First-principles data

Compound  System  Functional  Remark  Minimum pseudocubic lattice parameter [Å]  Intermediate axis length of the pseudocubic unit cell [Å]  Largest pseudocubic lattice parameter [Å]
antipolar Pbca phase of Hf0.5Zr0.5O2 with 6.25% Ti substitution on the cation sublattice  epitaxially strained to the (111) plane of the polar phase at +2% biaxial strain, in its own lowest-energy orientation, single Hf15Zr15Ti2O64 SQS  LDA  not checked against measurements  4.999  5.038  5.223
non-polar orthorhombic (Pbcn) HfO2 with Si on 6.25% of the cation sites  clamped to the polar phase's (111) plane at +2% biaxial strain, in its own lowest orientation, one quasi-random Hf30Si2O64 cell  r2SCAN+rVV10  not checked against measurements  4.948  5.127  5.529
Lu-doped m-ZrO2 (P21/c), 6.25 cat% Lu, with 1.56% compensating O vacancies  epitaxially strained to the (001) plane of the polar phase at 0% biaxial strain, in its own lowest-energy orientation, single Zr30Lu2O63 SQS  r²SCAN  not checked against measurements  5.082  5.289  5.323
antipolar Pbca phase of ZrO2 with 6.25% Si substitution on the cation sublattice  epitaxially strained to the (001) plane of the polar phase at +3% biaxial strain, in its own lowest-energy orientation, single Zr30Si2O64 SQS  GGA-PBEsol  not checked against measurements  4.884  5.189  5.449